{"formula": "amorphous indium zinc oxide with an atomic In:Zn ratio of 1:2", "case": "O atom (of a hydroxyl; neighbours Zn at 2.00 Å (which has 4 O), Zn at 2.03 Å (4 O), Zn at 2.13 Å (4 O); H at 0.970 Å; 0.97 Å from the defect) at interstitial H (charge -1; as a hydroxyl; nearest metals Zn at 2.3 Å, In at 2.4 Å, Zn at 2.5 Å, Zn at 2.6 Å and In at 3.1 Å)", "xc": "r²SCAN ΔSCF", "remark": "a learned potential made the glass; it may ionize in a larger cell; metals trap two of the electrons, and in HSE06 such forms are almost never as stable as charge +1; includes a lasting rearrangement of the glass; without the cell's charged background, about 0.2 eV higher per unit of positive charge", "O 1s chemical shift in binding energy, referenced to the average of all O sites in the defect-free film [eV]": 2.05}
{"formula": "amorphous HfO₂/monolayer WSe₂ stack", "case": "O atom (bonded to 1 H at 0.99 Å and 3 Hf at 2.23 to 2.52 Å; bonded to the added H; 6.7 Å into the amorphous HfO2 from the interface) at interstitial H (charge +1; 6.7 Å into the amorphous HfO2 from the interface) in a stack", "xc": "PBEsol ΔSCF on HSE06+D3(BJ) geometries", "remark": "atoms' shifts narrowly missed their lab check; one small model of the interface; includes a wider rearrangement of the stack", "O 1s core-level shift (CLS) referenced to the same atom in the defect-free cell [eV]": 1.39, "initial-state term of ΔEB(O 1s) relative to the same atom in the defect-free model [eV]": 0.84, "final-state component of the O 1s CLS vs. the same atom in the defect-free cell [eV]": 0.55}
{"formula": "amorphous gallium zinc oxide with an atomic Ga:Zn ratio of 5:1", "case": "O atom (neighbours Ga at 1.84 Å (which has 4 O), Ga at 1.95 Å (4 O), Ga at 2.09 Å (4 O); 1.99 Å from the defect) at an O vacancy (charge +2; the missing O was bonded to 3 Ga; nearest metals Ga at 1.7 Å, Ga at 2.4 Å, Ga at 2.7 Å, Ga at 2.9 Å and Ga at 3.2 Å)", "xc": "r²SCAN ΔSCF", "remark": "not checked against measurements; a learned potential made the glass; without the cell's charged background, about 0.2 eV higher per unit of positive charge", "O 1s chemical shift in binding energy, referenced to the average of all O sites in the defect-free film [eV]": 0.52}
{"formula": "amorphous In-Ga-Zn oxide (In:Ga:Zn = 1:4:1)", "case": "O atom (neighbours Ga at 1.91 Å (which has 4 O), Ga at 1.94 Å (5 O), Ga at 2.04 Å (5 O), In at 2.51 Å (6 O); 2.64 Å from the defect) at an O vacancy holding one H (charge +1; as H on metal; the missing O was bonded to 2 Ga; nearest metals Ga at 1.8 Å, Ga at 2.4 Å, Zn at 2.7 Å, Ga at 2.9 Å and Zn at 3.0 Å)", "xc": "HSE06 ΔSCF on r²SCAN geometries", "remark": "not checked against measurements; a learned potential made the glass; without the cell's charged background, about 0.2 eV higher per unit of positive charge", "O 1s chemical shift in binding energy, referenced to the average of all O sites in the defect-free film [eV]": 0.80}
{"formula": "monoclinic ZrO2", "sg": "P21/c", "case": "Hf on Zr's site next to a vacancy of O, charge +2, on the O site with 3 Zr at 2.05 to 2.16 Å, atom: O with 3 Zr at 2.10 to 2.42 Å and 1 Hf at 2.13 Å, 2.1 Å from the defect", "xc": "PBEsol ΔSCF on r²SCAN geometries", "remark": "such values missed their lab check", "O 1s binding energy shift with respect to the corresponding site in the pristine bulk [eV]": 0.75, "O 1s core-level binding energy shift relative to the average over O sites in the perfect crystal [eV]": 0.97}
{"formula": "amorphous In-Zn oxide (In:Zn = 5:1)", "case": "O atom (neighbours In at 2.05 Å (which has 5 O), In at 2.06 Å (5 O), In at 2.13 Å (6 O)), defect-free, quenched sample 3", "xc": "HSE06 ΔSCF on r²SCAN geometries", "remark": "not checked against measurements; a learned potential made the glass", "O 1s chemical shift in binding energy, referenced to the average of all O sites in the defect-free film [eV]": -0.31}
{"formula": "amorphous mixed oxide of indium, gallium and zinc in the atomic proportions 1:2:1", "case": "O atom (neighbours Ga at 1.84 Å (which has 4 O), Zn at 1.93 Å (4 O), Zn at 1.96 Å (4 O)), defect-free, quenched sample 8", "xc": "LAK ΔSCF on r²SCAN geometries", "remark": "not checked against measurements; a learned potential made the glass", "O 1s chemical shift in binding energy, referenced to the average of all O sites in the defect-free film [eV]": 0.06}
{"formula": "amorphous Al₂O₃ on an amorphous In₃GaZn₂O₈ substrate", "case": "O atom (bonded to 1 Zn at 1.90 Å and 2 In at 1.99 to 2.08 Å; 2.9 Å from the defect's centre; 1.5 Å into the amorphous In3GaZn2O8 from the interface) at an O vacancy with added 2 H (charge +4; 2.3 Å into the amorphous In3GaZn2O8 from the interface) in a stack", "xc": "HSE06 ΔSCF", "remark": "atoms' shifts narrowly missed their lab check; one small model of the interface; includes a wider rearrangement of the stack; an unsure alignment; the passivant doesn't stay bonded at the defect; the defect has rebonded away from its first site", "O 1s chemical shift from the average binding energy in the bulk-like region of the amorphous In₃GaZn₂O₈ in the absence of the defect [eV]": -0.02}
{"formula": "amorphous indium gallium oxide with an atomic In:Ga ratio of 3:1", "case": "O atom (neighbours Ga at 1.90 Å (which has 5 O), In at 2.12 Å (5 O), In at 2.18 Å (6 O)), defect-free, quenched sample 8", "xc": "LAK ΔSCF on r²SCAN geometries", "remark": "not checked against measurements; a learned potential made the glass", "O 1s chemical shift in binding energy, referenced to the average of all O sites in the defect-free film [eV]": -0.12}
{"formula": "SiO2 on relaxed Si0.25Ge0.75(001)", "case": "O atom (bonded to 2 Si at 1.62 Å with an angle of 124°; 3.3 Å from the defect's centre; 2.2 Å into the amorphous SiO2 from the interface) at a Ge dangling bond (backed by two Si and one Ge) with added F (charge 0; 0.6 Å into the Si0.25Ge0.75 from the interface) in a stack", "xc": "HSE06 ΔSCF", "remark": "atoms' shifts narrowly missed their lab check; one small model of the interface; the alloy is an ordered stand-in", "O 1s core-level shift (CLS) referenced to the same atom in the defect-free cell [eV]": -0.22}
{"formula": "O-enriched TiN(001)/monoclinic HfO₂(010)/TiN(001) heterostructure (O excess of 7.5 nm⁻²)", "case": "O atom (bonded to 1 H at 0.99 Å, 1 Ti at 2.04 Å and 2 Hf at 2.25 to 2.51 Å; bonded to the added H; 2.2 Å into the monoclinic HfO2(010) from the electrode's outer plane) at interstitial H (2.1 Å into the monoclinic HfO2(010) from the electrode's outer plane) in a stack", "xc": "PBEsol ΔSCF on r²SCAN geometries", "remark": "atoms' shifts narrowly missed their lab check; one small model of the interface", "O 1s core-level shift (CLS) referenced to the same atom in the defect-free cell [eV]": 1.46, "initial-state term of ΔEB(O 1s) relative to the same atom in the defect-free model [eV]": 0.67, "final-state component of the O 1s CLS vs. the same atom in the defect-free cell [eV]": 0.79}
{"formula": "amorphous HfO₂ on an amorphous InGaZn₄O₇ substrate", "case": "O atom (bonded to 1 Ga at 1.86 Å, 2 Zn at 1.99 to 2.11 Å and 1 Hf at 2.31 Å; 2.9 Å from the defect's centre; 0.8 Å into the amorphous InGaZn4O7 from the interface) at an O vacancy with 2 N in place of 2 O beside it (charge +2; 0.8 Å into the amorphous InGaZn4O7 from the interface) in a stack", "xc": "HSE06 ΔSCF", "remark": "atoms' shifts narrowly missed their lab check; one small model of the interface; includes a wider rearrangement of the stack; atoms move off their sites", "O 1s core-level shift (CLS) referenced to the same atom in the defect-free cell [eV]": -0.14}
{"formula": "amorphous indium zinc oxide with an atomic In:Zn ratio of 2:1", "case": "O atom (neighbours In at 2.04 Å (which has 5 O), In at 2.16 Å (5 O), In at 2.17 Å (5 O)), defect-free, quenched sample 7", "xc": "HSE06 ΔSCF on r²SCAN geometries", "remark": "not checked against measurements; a learned potential made the glass", "O 1s chemical shift in binding energy, referenced to the average of all O sites in the defect-free film [eV]": -0.10}
{"formula": "amorphous gallium zinc oxide with an atomic Ga:Zn ratio of 1:1", "case": "O atom (of those within 4 Å) whose 1s level changes most at an O vacancy holding one H (charge +1)", "xc": "r²SCAN ΔSCF", "remark": "not checked against measurements; a learned potential made the glass; without the cell's charged background, about 0.2 eV higher per unit of positive charge; some sites include a lasting rearrangement of the glass", "O 1s core-level binding energy shift relative to the O average in the defect-free film, averaged over the 4 sites bonded to 1 Ga and 2 Zn [eV]": -0.12}
{"formula": "wurtzite ZnO(10-10) hydroxylated to 3.0 terminal and 3.0 bridging OH plus 3.0 adsorbed H₂O per nm²", "case": "O atom (in CHO2; bonded to C; accepting 2 H bonds from O) of reacted HCOOH (split into CHO2 (on Zn) and H (on O)), coverage 0.75 per nm²", "xc": "PBEsol ΔSCF on r²SCAN+rVV10 geometries", "remark": "not checked against measurements; other products may be lower", "EB(O 1s) − EB(O 1s, O bonded to C in HCOOH gas) [eV]": -2.34}
{"formula": "amorphous indium gallium oxide with an atomic In:Ga ratio of 2:1", "case": "O atom (neighbours In at 2.16 Å (which has 5 O), In at 2.18 Å (4 O), In at 2.27 Å (5 O), In at 2.30 Å (6 O); 2.48 Å from the defect) at an O vacancy holding one H (charge +1; as H on metal; the missing O was bonded to 2 In and 1 Ga; nearest metals In at 1.9 Å, Ga at 2.0 Å, In at 2.5 Å, In at 3.4 Å and In at 3.4 Å)", "xc": "LAK ΔSCF on r²SCAN geometries", "remark": "not checked against measurements; a learned potential made the glass; without the cell's charged background, about 0.2 eV higher per unit of positive charge", "O 1s chemical shift in binding energy, referenced to the average of all O sites in the defect-free film [eV]": 0.30}